Simulation summary

1. Cu8SnSi3S12 [P1]: B3LYP formation energy from the elements -0.54 eV per atom